DFT results

| compound | symmetry | system | method | result | measured |
|---|---|---|---|---|---|
| Al₁₁GaMg₁₇ | Cm | - | MS2 | ΔE_f -0.04 eV per atom | - |
| Ti₂GeO₆ | P-31m | (10-12) facet | r²SCAN+U+rVV10 | γ_surf 0.78 J m-2 | - |
| Ba4Zr3O10 | I4/mmm | - | r2SCAN meta-GGA | ΔE_f -3.52 eV per atom | - |
| Bi₂La₄Te | I-42d | - | r²SCAN+rVV10 | elongation of the equilibrium morphology 1; flatness of the Wulff polyhedron 1.027; Wulff area fraction of the main facet family 16 %; mean specific surface energy of the Wulff polyhedron 0.95 J m-2; formation energy at a particle size of 5 nm -1.026 eV per atom; ECS sphericity 0.98 | - |
| MgSc2Zr4O12 | P-1 | - | r2SCAN meta-GGA | magnetization M 0.00 μB per atom | - |
| Ag₂GeSe₂S | Cmc2₁ | interstitial Zn atom | r²SCAN+rVV10, against HSE06's band edges | donor level below the CBM 0.33 eV; trap depth of the deepest defect level, relative to the nearest band edge 0.51 eV | - |
| cubic ZrO | - | NSP calculation | r2SCAN meta-GGA | ΔE_f -2.44 eV per atom | - |
| MnNb2O6 | Pbcn | - | HSE06 hybrid DFT | calculated E_g 3.84 eV | - |
| MoCaO₃ | Pnma | - | r²SCAN+U+rVV10 | ΔE_f -2.65 eV per atom | formation enthalpy -2.566 eV/atom |
| Au₅Ca | F-43m | (311) facet | r2SCAN meta-GGA | γ_surf 0.90 J m-2 | - |
| rhombohedral Laves phase GaRh₃Sm₂ | - | (01-12) facet | r2SCAN meta-GGA | adsorption energy of intact CH₄ (r²SCAN) -0.24 eV | - |
| Ge₁₁SiN₁₆ | Pm | - | r²SCANh | volume per atom 12.1 Å³ per atom | - |
| GaCaO₂Cl | C2/m | (001) facet | band alignment in G0W0 (on r²SCAN's bands) | quasiparticle ionisation energy (IE) from G_0W_0 8.36 eV; E_vac − E_CBM (G0W0, most stable face) 1.92 eV | - |
| Pd8Al | I4/mmm | - | r2SCAN meta-GGA | D_calc 11.02 g/cm3; decomposition energy (negative if stable) 7 meV/atom; E_coh per atom 4.35 eV per atom; DOS(E_F) 1.16 per eV per atom | - |
| MgGaAlO4 | Imma | (001) surface | r2SCAN meta-GGA | γ_surf 1.69 J m-2 | - |
| MnW₂B₂ | P4/mbm | (310) facet | r2SCAN meta-GGA | γ_surf 3.35 J m-2 | - |